Simulation summary

rhombohedral tricalcium orthophosphate (R-3m) was studied in HSEsol, where its total magnetic moment per atom equals 0.0 Bohr magnetons per atom.
monoclinic Tl2Cr3O12 (C2/c) was studied in r²SCAN+U, where its total magnetic moment per atom equals 0.0 Bohr magnetons per atom.
tetragonal silicon(IV) sulfide (P42/nmc) was studied in HSE06+D3, where its total magnetic moment per atom equals 0.0 Bohr magnetons per atom.
Within r²SCAN, monoclinic Pd6Cu3Al (P21/m) is found to have a total magnetic moment per atom of 0.0 Bohr magnetons per atom.
Within r²SCAN, tetragonal TaMn6RuAs2 (P4mm) (remark: the magnetic order is undecided) is found to have a total magnetic moment per atom of 0.1 Bohr magnetons per atom.
Within r²SCAN, trigonal Y4HfN5 (P-3m1) is found to have a total magnetic moment per atom of 0.0 Bohr magnetons per atom.
Th2SiC (P63/mmc) was studied in r²SCAN, where its total magnetic moment per atom equals 0.0 Bohr magnetons per atom.
PbGd15O24 (P1) was studied in r²SCAN (remark: the magnetic order is undecided), where its total magnetic moment per atom equals 0.5 Bohr magnetons per atom.
hexagonal MnPtAl (P63/mmc) was studied in r²SCAN, where its total magnetic moment per atom equals 1.3 Bohr magnetons per atom.
orthorhombic TiOI2 (Cmc21) was studied in r²SCAN, where its total magnetic moment per atom equals 0.0 Bohr magnetons per atom.
Within r²SCAN, monoclinic Pd7B4 (P21/c) is found to have a total magnetic moment per atom of 0.0 Bohr magnetons per atom.
OsPt3Sb3As3Te2 (P1) was studied in r²SCAN+rVV10, where its total magnetic moment per atom equals 0.0 Bohr magnetons per atom.
cubic SnGe4Si11 (F-43m) was studied in r²SCAN+rVV10, where its total magnetic moment per atom equals 0.0 Bohr magnetons per atom.
monoclinic Ga3BN4 (Cm) was studied in r²SCAN+rVV10, where its total magnetic moment per atom equals 0.0 Bohr magnetons per atom.
Within r²SCAN, orthorhombic Lu2Y3Ge5 (Cmcm) is found to have a total magnetic moment per atom of 0.0 Bohr magnetons per atom.
Within r²SCAN, Sc7O6N2 (P-1) is found to have a total magnetic moment per atom of 0.0 Bohr magnetons per atom.
Within r²SCAN, Li2MgPd2 (R-3m) is found to have a total magnetic moment per atom of 0.0 Bohr magnetons per atom.
orthorhombic RbLiCeO3 (Cmcm) was studied in r²SCAN, where its total magnetic moment per atom equals 0.0 Bohr magnetons per atom.
orthorhombic K4CuCl5 (Cmcm) was studied in r²SCAN, where its total magnetic moment per atom equals 0.0 Bohr magnetons per atom.
Within optB86b-vdW, monoclinic AlSiS3 (C2/m) is found to have a total magnetic moment per atom of 0.0 Bohr magnetons per atom.
Within r²SCAN, orthorhombic PbPr2PdO7 (Imma) (remark: 4f moments left out) is found to have a total magnetic moment per atom of 0.0 Bohr magnetons per atom.
Within r²SCAN+rVV10, orthorhombic Cu3ScTe3 (Imm2) is found to have a total magnetic moment per atom of 0.0 Bohr magnetons per atom.
Within r²SCAN+rVV10, orthorhombic NbPdTe5 (Pmma) is found to have a total magnetic moment per atom of 0.0 Bohr magnetons per atom.
Within HSE06+D3, orthorhombic SrAg2GeS4 (I222) is found to have a total magnetic moment per atom of 0.0 Bohr magnetons per atom.
tetragonal K5CuO2Se (P4/mmm) was studied in HSEsol, where its total magnetic moment per atom equals 0.0 Bohr magnetons per atom.
Within r²SCAN, monoclinic Ni7CuGeSi3 (Pm) is found to have a total magnetic moment per atom of 0.0 Bohr magnetons per atom.
Within PBEsol, trigonal Na3Ga3(TeO6)(AsO4)2 (P321) is found to have a total magnetic moment per atom of 0.0 Bohr magnetons per atom.
trigonal Cu3Al7O12 (P-31m) was studied in r²SCAN, where its total magnetic moment per atom equals 0.0 Bohr magnetons per atom.
tetragonal Ba2NiIrO6 (I4/mmm) was studied in r²SCAN+U, where its total magnetic moment per atom equals 0.0 Bohr magnetons per atom.
trigonal InGa3Se5 (P3m1) was studied in r²SCAN+rVV10, where its total magnetic moment per atom equals 0.0 Bohr magnetons per atom.
Within r²SCAN, hexagonal Ta3SnC2 (P63/mmc) is found to have a total magnetic moment per atom of 0.0 Bohr magnetons per atom.
Within r²SCAN, hexagonal Ni2GeAs (P-6m2) is found to have a total magnetic moment per atom of 0.0 Bohr magnetons per atom.